With r2SCAN+rVV10 shifted to the HSE06 gap, we obtain for C18H12O4S4 (space group P-1) a static refractive index n(0) of 1.97, an optical permittivity ε_opt of 3.89, a refractive index n (λ = 589 nm) of 2.09, an optical birefringence (λ → ∞) of 0.507, a Δn(589 nm) of 0.668 and an Abbe number of 8.9.
Calculations on KNa2VF6 (space group P21/c) with r2SCAN+U shifted to the HSE06 gap yield a static refractive index n(0) of 1.41, an optical permittivity ε_opt of 1.98, a refractive index n (λ = 589 nm) of 1.41, an optical birefringence (λ → ∞) of 0.011, a Δn(589 nm) of 0.012 and an Abbe number of 79.
With r2SCAN+U shifted to the HSE06 gap, we obtain for RbMoF₄ (space group P2₁/c) a static refractive index n(0) of 1.57, an optical permittivity ε_opt of 2.46, a refractive index n (λ = 589 nm) of 1.59, an optical birefringence (λ → ∞) of 0.034, a Δn(589 nm) of 0.034 and an Abbe number of 51.
Calculations on SrBiO₂I (space group Cmcm) with r2SCAN shifted to the HSE06 gap + SOC yield a static refractive index n(0) of 2.15, an optical permittivity ε_opt of 4.61, a refractive index n (λ = 589 nm) of 2.23, an optical birefringence (λ → ∞) of 0.121, a Δn(589 nm) of 0.135 and an Abbe number of 19.
Calculations on Cs₄OBrF (space group P2₁/m) with r2SCAN+rVV10 shifted to the HSE06 gap yield a static refractive index n(0) of 1.73, an optical permittivity ε_opt of 2.99, a refractive index n (λ = 589 nm) of 1.78, an optical birefringence (λ → ∞) of 0.059, a Δn(589 nm) of 0.075 and an Abbe number of 17.
Calculations on Ba₆La₂Ga₄O₁₅ (space group Cc) with r2SCAN shifted to the HSE06 gap yield a static refractive index n(0) of 1.93, an optical permittivity ε_opt of 3.74, a refractive index n (λ = 589 nm) of 1.97, an optical birefringence (λ → ∞) of 0.008, a Δn(589 nm) of 0.008 and an Abbe number of 39.
With r2SCAN shifted to the HSE06 gap, we obtain for Rb₃Ag₂HAs₄O₁₄ (space group P1̄) a static refractive index n(0) of 1.87, an optical permittivity ε_opt of 3.49, a refractive index n (λ = 589 nm) of 2.29, an optical birefringence (λ → ∞) of 0.519, a Δn(589 nm) of 1.429 and an absorption threshold for vertical transitions at α = 1 μm⁻¹ of 2.36 eV.
Calculations on Rb2KTl3Br6 (space group C2/m) with r2SCAN+rVV10 shifted to the HSE06 gap yield a static refractive index n(0) of 1.87, an optical permittivity ε_opt of 3.49, a refractive index n (λ = 589 nm) of 1.93, an optical birefringence (λ → ∞) of 0.003, a Δn(589 nm) of 0.003 and an Abbe number of 22.
Calculations on Tl₂Nb₆VCl₁₈ (space group R3̄) with r2SCAN+U shifted to the HSE06 gap yield a static refractive index n(0) of 2.66, an optical permittivity ε_opt of 7.06, a refractive index n (λ = 589 nm) of 2.13, an optical birefringence (λ → ∞) of 0.040, a Δn(589 nm) of 0.075 and an absorption threshold for vertical transitions at α = 1 μm⁻¹ of 1.37 eV.
Calculations on Cs₂VI₅ (space group Fmm2) with r2SCAN+U+rVV10 shifted to the HSE06 gap yield a static refractive index n(0) of 1.94, an optical permittivity ε_opt of 3.77, a refractive index n (λ = 589 nm) of 2.11, an optical birefringence (λ → ∞) of 0.076, a Δn(589 nm) of 0.111 and an absorption threshold for vertical transitions at α = 1 μm⁻¹ of 2.31 eV.
With r2SCAN+U shifted to the HSE06 gap, we obtain for Mg₆ZnFeO₈ (space group Cmmm) a static refractive index n(0) of 1.82, an optical permittivity ε_opt of 3.33, a refractive index n (λ = 589 nm) of 1.85, an optical birefringence (λ → ∞) of 0.009, a Δn(589 nm) of 0.011 and an Abbe number of 40.
Calculations on CdTcO₄ (space group C2/c) with r2SCAN shifted to the HSE06 gap yield a static refractive index n(0) of 2.46, an optical permittivity ε_opt of 6.06, a refractive index n (λ = 589 nm) of 2.94, an optical birefringence (λ → ∞) of 0.132, a Δn(589 nm) of 0.383 and an absorption threshold for vertical transitions at α = 1 μm⁻¹ of 2.01 eV.